First-principles data

the gas-phase dissociative electron attachment e⁻ + RuCpH → RuCp + H⁻ | r2SCAN-D4//ωB97X-D3(BJ) (remark: not checked against measurements) | thermodynamic threshold (T = 0 K): 2.57 eV
the gas-phase dissociative ionization e⁻ + MoOCl(OMe) → MoO(OMe)⁺ + Cl + 2 e⁻ | PBE0-D3(BJ)//ωB97X-D3(BJ) (remark: not checked against measurements) | thermodynamic threshold (T = 0 K): 12.00 eV
gas-phase dissociative ionization e⁻ + ZnMe(NSi2H6) → Zn(NSi2H6) + CH3⁺ + 2 e⁻ | PBE0-D3(BJ)//ωB97X-D3(BJ) (remark: not checked against measurements) | thermodynamic threshold (T = 0 K): 13.15 eV
the gas-phase dissociative electron attachment e⁻ + Rh(acac)(C2H4) → Rh(C2H4) + acac⁻, acac: acetylacetonato | PBE0-D3(BJ)//ωB97X-D3(BJ) (remark: not checked against measurements) | thermodynamic threshold (T = 0 K): 0.68 eV
gas-phase dissociative ionization e⁻ + MoCp(NH2)2 → MoCp(NH2)⁺ + NH2 + 2 e⁻ | r2SCAN-D4//ωB97X-D3(BJ) (remark: not checked against measurements; a ground state's spin is unsure) | thermodynamic threshold (T = 0 K): 9.05 eV
gas-phase ion-pair formation e⁻ + Ga(allyl)Me2 → GaMe2⁺ + allyl⁻ + e⁻ | ωB97M-V//ωB97X-D3(BJ) (remark: not checked against measurements) | thermodynamic threshold (T = 0 K): 7.95 eV
gas-phase dissociative ionization e⁻ + SiMe2F(NHSiMe3) → SiMe2(NHSiMe3) + F⁺ + 2 e⁻ | B2GP-PLYP-D3(BJ)//ωB97X-D3(BJ) (remark: not checked against measurements) | thermodynamic threshold (T = 0 K): 24.25 eV
gas-phase ion-pair formation e⁻ + GaCl2(OSiMe3) → GaCl(OSiMe3)⁺ (rearranged) + Cl⁻ + e⁻ | PBE0-D3(BJ)//ωB97X-D3(BJ) (remark: not checked against measurements) | thermodynamic threshold (T = 0 K): 6.66 eV
gas-phase dissociative electron attachment e⁻ + Te(OH)(OiPr) → Te(OiPr) + OH⁻ | PBE0-D3(BJ)//ωB97X-D3(BJ) (remark: not checked against measurements) | thermodynamic threshold (T = 0 K): 1.18 eV
the gas-phase ion-pair formation e⁻ + GaMe(OiPr) → Ga(OiPr)⁺ + CH3⁻ + e⁻ | PBE0-D3(BJ)//ωB97X-D3(BJ) (remark: not checked against measurements) | thermodynamic threshold (T = 0 K): 9.65 eV
electron-impact ion-pair formation from gas-phase BH2Br giving BHBr⁺ and H⁻ | r2SCAN-D4//ωB97X-D3(BJ) (remark: not checked against measurements) | thermodynamic threshold (T = 0 K): 11.18 eV
gas-phase reaction e + RhH(CO)2 → Rh(CO)2 + H⁺ + 2e | r2SCAN-D4//ωB97X-D3(BJ) (remark: not checked against measurements) | thermodynamic threshold (T = 0 K): 16.48 eV
gas-phase dissociative ionization e⁻ + ZnMe(O2CH) → Zn(O2CH)⁺ + CH3 + 2 e⁻ | CCSD(T)//ωB97X-D3(BJ) (remark: not checked against measurements) | thermodynamic threshold (T = 0 K): 11.44 eV
gas-phase electron-impact dissociative ionization Sn(CF3) + e⁻ → Sn⁺ + CF3 + 2e⁻ | r2SCAN-D4//ωB97X-D3(BJ) (remark: not checked against measurements) | thermodynamic threshold (T = 0 K): 9.42 eV
gas-phase dissociative ionization e⁻ + PCl2(NHtBu) → PCl2 + NHtBu⁺ (rearranged) + 2 e⁻ | PBE0-D3(BJ)//ωB97X-D3(BJ) (remark: not checked against measurements) | thermodynamic threshold (T = 0 K): 8.13 eV
gas-phase dissociative ionization e⁻ + V(OMe)2 → V(OMe)⁺ + OCH3 + 2 e⁻ | B2GP-PLYP-D3(BJ)//ωB97X-D3(BJ) (remark: not checked against measurements) | thermodynamic threshold (T = 0 K): 11.29 eV
gas-phase dissociative ionization e⁻ + AlH3(SMe2) → AlH2(SMe2) + H⁺ + 2 e⁻ | CCSD(T)//ωB97X-D3(BJ) (remark: not checked against measurements) | thermodynamic threshold (T = 0 K): 17.26 eV
gas-phase dissociative electron attachment e⁻ + Ir(iPr-amd)(CO)2 → Ir(CO)2⁻ + iPr-amd, iPr-amd: N,N'-diisopropylacetamidinato | B2GP-PLYP-D3(BJ)//ωB97X-D3(BJ) (remark: not checked against measurements) | thermodynamic threshold (T = 0 K): 2.52 eV
gas-phase reaction e + WSCl2 → WSCl + Cl⁺ + 2e | CCSD(T)//ωB97X-D3(BJ) (remark: not checked against measurements; a ground state's spin is unsure) | thermodynamic threshold (T = 0 K): 17.37 eV
the gas-phase dissociative electron attachment e⁻ + HfPh(OMe)3 → Hf(OMe)3 + Ph⁻ | r2SCAN-D4//ωB97X-D3(BJ) (remark: not checked against measurements) | thermodynamic threshold (T = 0 K): 2.71 eV
gas-phase dissociative ionization e⁻ + BCl3(OMe2) → BCl3 + Me2O⁺ + 2 e⁻ | CCSD(T)//ωB97X-D3(BJ) (remark: not checked against measurements) | thermodynamic threshold (T = 0 K): 10.50 eV
the gas-phase dissociative electron attachment e⁻ + MnBr(CO)5 → Mn(CO)5 + Br⁻ | ωB97M-V//ωB97X-D3(BJ) (remark: not checked against measurements) | thermodynamic threshold (T = 0 K): -0.36 eV
gas-phase dissociative electron attachment e⁻ + SnMe(CF3) → SnMe⁻ + CF3 | PBE0-D3(BJ)//ωB97X-D3(BJ) (remark: not checked against measurements) | thermodynamic threshold (T = 0 K): 1.39 eV
gas-phase dissociative ionization e⁻ + RuCp(CO) → Ru(CO)⁺ + Cp + 2 e⁻ | PBE0-D3(BJ)//ωB97X-D3(BJ) (remark: not checked against measurements) | thermodynamic threshold (T = 0 K): 11.06 eV